DFT results

TiFeLi2O4 [Imma] | r2SCAN+U | density: 4.04 g/cm³ | energy above competing phases: 55 meV/atom
Al5Cd2Be10Au16Pt2Ir10 [I4/m] | DFT-r2SCAN | density: 15.53 g/cm³ | energy above competing phases: 31 meV/atom | cohesive energy: 4.83 eV/atom | states at Fermi level: 0.20 per eV per atom
Sb16Te3 [R-3m] | r2SCAN+D4 | density: 6.51 g/cm³ | energy above competing phases: 5 meV/atom | states at Fermi level: 0.05 per eV per atom
BiPd [P63/mmc] | r2SCAN+rVV10 | density: 11.75 g/cm³ | energy above competing phases: -44 meV/atom | cohesive energy: 3.80 eV/atom | states at Fermi level: 0.42 per eV per atom; vs experimental value: density = 11.88 g/cm³ (sobolevskite, X-ray density)
AuMo2N [P-3m1] | DFT-r2SCAN | density: 12.56 g/cm³ | energy above competing phases: 77 meV/atom | cohesive energy: 5.05 eV/atom | states at Fermi level: 0.64 per eV per atom
BiIn2Te [R-3m] | r2SCAN+rVV10 | density: 7.90 g/cm³ | energy above competing phases: 48 meV/atom | cohesive energy: 2.78 eV/atom | states at Fermi level: 0.35 per eV per atom
WGaK3N4 [Pnna] | DFT-PBEsol | density: 4.28 g/cm³ | energy above competing phases: 115 meV/atom
TiSiS [P4/nmm] | r2SCAN+rVV10 | density: 4.05 g/cm³ | energy above competing phases: 24 meV/atom | cohesive energy: 5.38 eV/atom | states at Fermi level: 0.22 per eV per atom
PdBeSe2 [P42/mmc] | DFT-r2SCAN | density: 5.84 g/cm³ | energy above competing phases: 37 meV/atom | cohesive energy: 3.87 eV/atom
Ti4Ga2N3 [P-3m1] | DFT-r2SCAN | density: 5.78 g/cm³ | energy above competing phases: 69 meV/atom | cohesive energy: 5.71 eV/atom | states at Fermi level: 0.44 per eV per atom
SnMoSc4B8Sb [P3m1] | DFT-r2SCAN | density: 5.39 g/cm³ | cohesive energy: 5.83 eV/atom | states at Fermi level: 0.178 per eV per atom
K2Sr2Te3 [R-3m] | vdW-DF-cx | density: 4.08 g/cm³
BeCu2SiO4 [I-42m] | r2SCAN+rVV10 | density: 4.99 g/cm³ | cohesive energy: 5.47 eV/atom
Ca2VO4Cl [Pbcm] | DFT-r2SCAN | density: 3.09 g/cm³ | energy above competing phases: -15 meV/atom | cohesive energy: 5.77 eV/atom; vs experimental value: density = 3.07 g/cm³ (spodiosite type, orthorhombic, X-ray)
NbZr4C5 [I4/m] | DFT-r2SCAN | density: 6.80 g/cm³ | energy above competing phases: 4 meV/atom | cohesive energy: 7.67 eV/atom | states at Fermi level: 0.20 per eV per atom
La6UO12 [R-3] | DFT-r2SCAN | density: 6.62 g/cm³ | energy above competing phases: -54 meV/atom | cohesive energy: 7.06 eV/atom
KSrCa3Co8GaGe7 [P4/nmm] | r2SCAN+rVV10 | density: 5.54 g/cm³ | energy above competing phases: 72 meV/atom | cohesive energy: 4.17 eV/atom | states at Fermi level: 0.37 per eV per atom
In5NaSe8 [F-43m] | r2SCAN+rVV10 | density: 5.45 g/cm³ | energy above competing phases: 28 meV/atom | cohesive energy: 3.31 eV/atom
Al2CuNaSi [I4/mmm] | DFT-r2SCAN | density: 3.22 g/cm³ | energy above competing phases: 78 meV/atom | cohesive energy: 3.47 eV/atom | states at Fermi level: 0.16 per eV per atom
TcLa15O15Se4S8F [Pm] | DFT-r2SCAN | density: 5.58 g/cm³ | energy above competing phases: 106 meV/atom | cohesive energy: 6.22 eV/atom
hexagonal Ni2In [P63/mmc] | DFT-r2SCAN | density: 9.45 g/cm³ | energy above competing phases: 138 meV/atom | cohesive energy: 3.91 eV/atom | states at Fermi level: 0.49 per eV per atom
Au2Ir3Mn2 [I4/mmm] | DFT-r2SCAN | density: 16.98 g/cm³ | energy above competing phases: 53 meV/atom | cohesive energy: 5.18 eV/atom | states at Fermi level: 0.44 per eV per atom
Ru4WZrSc2 [R-3m] | DFT-r2SCAN | density: 9.95 g/cm³ | energy above competing phases: 3 meV/atom | cohesive energy: 6.41 eV/atom | states at Fermi level: 0.12 per eV per atom
Zr4Tl3Te5 [P-6m2], no spin | r2SCAN+rVV10 | density: 8.31 g/cm³ | cohesive energy: 4.39 eV/atom | states at Fermi level: 0.579 per eV per atom
AlCu8 [P-31m] | DFT-r2SCAN | density: 8.38 g/cm³ | energy above competing phases: 50 meV/atom | cohesive energy: 3.90 eV/atom | states at Fermi level: 0.30 per eV per atom
MnGe2O6 [P42/mnm] | r2SCAN+U | density: 5.87 g/cm³ | energy above competing phases: 0 meV/atom
Al12Ba3S20 [Pm] | DFT-r2SCAN | density: 2.81 g/cm³ | energy above competing phases: 31 meV/atom | cohesive energy: 4.58 eV/atom
Cu16Be7SnGe8Te32 [P-4] | HSEsol | density: 5.92 g/cm³
Sn2Zn7MgPb2O8 [P1] | r2SCAN+rVV10 | density: 6.74 g/cm³ | energy above competing phases: 132 meV/atom | cohesive energy: 3.81 eV/atom | states at Fermi level: 0.11 per eV per atom
Zr2Ge [I4/mcm] | DFT-PBEsol | density: 7.27 g/cm³ | energy above competing phases: -22 meV/atom | states at Fermi level: 0.49 per eV per atom
CsSbSe2 [C2/c] | DFT-r2SCAN | density: 4.11 g/cm³ | energy above competing phases: 15 meV/atom | cohesive energy: 2.90 eV/atom; vs experimental value: CsSbSe2 (P21/c): density = 4.92 g/cm³ (direct density measurement)
Al3PdF12 [P-1] | DFT-r2SCAN | density: 3.91 g/cm³ | energy above competing phases: 45 meV/atom | cohesive energy: 4.82 eV/atom